First-principles data

With PBE, we obtain for the (100) surface of platinum palladium silicide (PtPdSi2) (No. 31) (5.3 Å film) a DOS within ~0.2 eV of EF of 0.413 states/eV per atom.
Calculations on the (100) surface of rutile MoO2 (7.0 Å film) with PBE (remark: doubtful: the run may have ended in a false, metastable or unconverged electronic or spin state) yield a DOS within ~0.2 eV of EF of 0.846 states/eV per atom, a spin polarisation near the Fermi level of 4.84 % and a maximum local spin moment of 1.169 μ_B.
Calculations on the (110) surface of potarite (PdHg) (P4/mmm) (12.7 Å film) with PBEsol yield a DOS within ~0.2 eV of EF of 0.287 states/eV per atom.
With PBEsol, we obtain for the (001) surface of orthorhombic NiGe (Pnma) (8.6 Å film) (remark: doubtful) a DOS within ~0.2 eV of EF of 0.488 states/eV per atom.
Calculations on the (10-10) surface of tungsten molybdenum silicide (WMoSi2) (No. 164) (5.4 Å film) with PW91 yield a DOS within ~0.2 eV of EF of 0.829 states/eV per atom.
With LDA, we obtain for NiAs-type NiTe (No. 194) a DOS within ~0.2 eV of EF of 0.611 states/eV per atom.
With r²SCAN, we obtain for the (11-20) surface of In2AlP2Sb (No. 164) (7.6 Å film) (remark: doubtful) a DOS within ~0.2 eV of EF of 0.222 states/eV per atom.
Calculations on a (100)-oriented film of Pt2GeSi (about 7 Å thick (on the ordered crystal's own axes)) with PBE yield a DOS within ~0.2 eV of EF of 0.413 states/eV per atom.